Computed values

Within HSE06+D3, monoclinic Bi2SSeTe [Pm] is found to have an average distance from Bi to its 6 nearest neighbors of 2.965 Å.